Calculated properties

According to DFT (LDA), CrPt2In in P4/mmm, tetragonal has a calculated band gap of 0.00 eV.
According to r2SCAN-L, VSCl in C2/m, monoclinic (under uniaxial strain of -2.4% in the [010] direction, other dimensions fixed) has a calculated band gap of 0.00 eV.
At the DFT-PBEsol level, PbGeAs2 in Fdd2, orthorhombic (remark: doubtful) shows a volume per atom of 24.3 Å^3/atom.
Experimentally, Cr2N (P-31m) at ambient pressure has a band gap of 0 eV (metallic, no gap). According to DFT-PBEsol, β-dichromium nitride (at a pressure of 8 GPa) has a calculated band gap of 0.00 eV.